Calculated properties

B2PAs in I-42d
functional: PET-OMat-S (machine-learned potential)
average volume per atom: 12.8 A^3/atom

Ga2BiSbS4 in P2/m
functional: r²SCAN
average volume per atom: 22.9 A^3/atom

Ba2Al2P2N in I4/mmm
functional: r2SCAN-L
average volume per atom: 24.5 A^3/atom

TaIrZn2 in F-43m
functional: GGA-PBEsol
average volume per atom: 14.6 A^3/atom